Calculated properties

Al3Sb2As (space group Cmcm, #63) by r²SCAN => theoretical density 5.106 g cm⁻³, average distance from each atom to its closest neighbor 2.702 Å, unit-cell parameter a 12.11 Å, cell length b 6.936 Å, c lattice constant 6.183 Å, average distance d_avg from As to the 6 nearest atoms 2.659 Å
Ba2Ag3InAl4 (space group P-4m2), neutral Al vacancy (site 3 of 3), 30-atom cell, from the pure elements by r²SCAN => formation energy 0.54 eV
MgVRu2 (space group P4/mmm, #123), neutral v(Ru) defect, 32-atom cell, from the pure elements by GGA-PBEsol => formation energy 1.79 eV
CdZn5S3Se3 (space group Cm) by r²SCAN => unit-cell parameter a 14.70 Å, cell length b 3.953 Å, c lattice constant 9.463 Å
Mn2Cr3FeO8 (space group R-3m, #166) by GGA-PBEsol => maximum local spin moment 3.700 μB
MnAgZn (space group P4/nmm, #129) by HSE => N(E) within ~0.2 eV of EF 0.343 states/eV per atom
Rb2PdO2 (010) surface (space group Immm, #71), 9.2 Å film by HSE => conduction band minimum below the vacuum level 2.35 eV
HfZr3Ti4N4 (space group Pm, #6), neutral V(N) defect (next to 5 Ti and 1 Zr), 24-atom cell, from the pure elements by r²SCAN => formation energy 4.33 eV
Ti2V11 (space group R-3m), neutral V vacancy (6-fold site), 52-atom cell by GGA-PBEsol => N(E) within ~0.4 eV of EF 1.320 states/eV per atom
NiV2Se6 (space group C2/m, #12) by SG4 => calculated band gap 0.00 eV
Pt2Sn5 (10-11) surface (space group R-3m, #166), 11.7 Å film by r²SCAN => surface energy per unit area 0.53 J/m²
D022 vanadium trialuminide (100) surface (space group I4/mmm, #139), 3.7 Å film by DFT-LDA (remark: doubtful: it includes the strain energy of another functional's geometry) => surface energy per unit area 2.27 J/m²
Mn2B (dimanganese boride) (space group Fddd, #70), (010) slab, 7.1 Å film by GGA-PBEsol => workfunction 4.54 eV
Y3NiIn2Ga3 (space group P31m) by r²SCAN+SOC => N(E) within ~0.4 eV of EF 0.368 states/eV per atom
TiSi3C4 (space group Amm2, #38) by PBE0-1/3 => calculated largest eigenvalue gap in the neighborhood of the Fermi level 3.664 eV, calculated highest occupied to lowest unoccupied eigenvalue gap 3.664 eV
AgTlO2 (space group R-3m, #166) by DFT-LDA => N(E) within ~0.4 eV of EF 0.298 states/eV per atom
Sc2Ir3Zn (11-20) surface (space group P-3m1, #164), 13.3 Å film by HSE (remark: doubtful: it includes the strain energy of another functional's geometry) => surface energy per unit area 2.17 J/m²
Ag2BiAlS4 (space group Pmn2_1, #31) by GGA-PBEsol => G_VRH 11.10 GPa, Hill Young's modulus EH 30.93 GPa, ν_VRH 0.393
Ca2AgBiSe4 (space group P2/m, #10), neutral V(Ca) defect (site 2 of 2), 32-atom cell, from the pure elements by GGA-PBEsol => formation energy 4.88 eV
Sb4Se3Te3 (space group Cm) by r²SCAN+D3(BJ) => atomic volume 30.0 Å³ per atom
Co2Pt3Ni4 (001) surface (space group C2/m, #12), 11.1 Å film by HISS => calculated band gap 0.00 eV
Sr2PdCu3Sn4 (space group C222), Ca substituting for Sr, 1 in 6 by r²SCAN => substitution energy 0.25 eV
BiInS3 (001) surface (space group Pnma, #62), 19.5 Å film by HSE => ionization energy 6.47 eV
NaMgIrH6 (space group F-43m), neutral Na-on-Mg antisite, 36-atom cell, from the pure elements by rSCAN (remark: doubtful: it includes the strain energy of another functional's geometry) => formation energy 2.57 eV